DFT results

Ge8 Mo1 Ta1 W2 in Pm, #6, neutral Ge monovacancy (V_Ge) (site 5 of 8), simulation box of 24 atoms
functional: DFT-r2SCAN
density of electronic states g(E) within roughly 0.4 eV on either side of the Fermi level: 0.331 states/eV per atom

Ir2RhAl3 in P4/mmm
functional: r²SCAN+SOC
density of electronic states g(E) within roughly 0.4 eV on either side of the Fermi level: 0.269 states/eV per atom

Ti2RhPtCu2Al2 in P-4m2, neutral Al-on-Cu antisite (site 2 of 2), 32-atom cell
functional: HSE03
density of electronic states g(E) within roughly 0.4 eV on either side of the Fermi level: 0.393 states/eV per atom

B3 Ru2 in P63/mmc, #194, Se atom occupying a B lattice site (Se_B) (6-fold site), substituted fraction x = 1/24
functional: optB88-vdW
density of electronic states g(E) within roughly 0.4 eV on either side of the Fermi level: 0.323 states/eV per atom

As1 Au3 Ba2 Sn4 in P-4m2, #115, neutral Sn monovacancy (V_Sn) (site 2 of 3), simulation box of 30 atoms
functional: DFT-PBEsol
density of electronic states g(E) within roughly 0.4 eV on either side of the Fermi level: 0.407 states/eV per atom

ScNi2Pt2Zn in Imm2
functional: DFT-PBEsol
density of electronic states g(E) within roughly 0.4 eV on either side of the Fermi level: 0.639 states/eV per atom

FeAl3Si2 in Pbcn, Zn substituting for Fe, 25% Zn
functional: HSEsol
density of electronic states g(E) within roughly 0.4 eV on either side of the Fermi level: 0.212 states/eV per atom

Ru1 Ti4 in P-1, #2
functional: OFR2
density of electronic states g(E) within roughly 0.4 eV on either side of the Fermi level: 1.240 states/eV per atom

Ba2 Co2 La1 O8 Ta1 in P4/mmm, #123
functional: r²SCAN+rVV10
density of electronic states g(E) within roughly 0.4 eV on either side of the Fermi level: 0.133 states/eV per atom
degree of spin polarisation around EF: -39.77 %
largest atomic spin magnetic moment: 2.392 μB

Ag5 Al9 Ca6 Pd1 in P1, #1, long dopant–dopant distance
functional: DFT-r2SCAN
density of electronic states g(E) within roughly 0.4 eV on either side of the Fermi level: 0.426 states/eV per atom
energy of the pair relative to the two isolated defects: -0.075 eV

Ni1 Pd2 Sc1 in P4/mmm, #123, neutral antisite Pd on the Sc sublattice (Pd_Sc), simulation box of 32 atoms
functional: DFT (LDA)
density of electronic states g(E) within roughly 0.4 eV on either side of the Fermi level: 1.020 states/eV per atom
degree of spin polarisation around EF: -9.50 %
largest atomic spin magnetic moment: 0.158 μB

Ga1 Ru2 W1 in P4/mmm, #123, Al atom occupying a Ga lattice site (Al_Ga), substituted fraction x = 1/8
functional: DFT-PBEsol
density of electronic states g(E) within roughly 0.4 eV on either side of the Fermi level: 0.597 states/eV per atom

Ga4 La3 Y1 in P4/mmm, #123, neutral antisite La on the Y sublattice (La_Y), simulation box of 32 atoms
functional: DFT (LDA)
density of electronic states g(E) within roughly 0.4 eV on either side of the Fermi level: 0.626 states/eV per atom

SrMgSc2Au4 in R-3m, Hf substituting for Sc, 1 in 8
functional: HSE12s
density of electronic states g(E) within roughly 0.4 eV on either side of the Fermi level: 0.508 states/eV per atom

Zr4ZnGa in I422
functional: OFR2
density of electronic states g(E) within roughly 0.4 eV on either side of the Fermi level: 1.006 states/eV per atom

B2 Ba1 Ir1 Rh1 in I-4m2, #119
functional: optB88-vdW
density of electronic states g(E) within roughly 0.4 eV on either side of the Fermi level: 0.264 states/eV per atom